At the r²SCAN+U level, Mg3Co9Si16O39(CN)F9 in P1 shows a volume of 15 Å³/atom.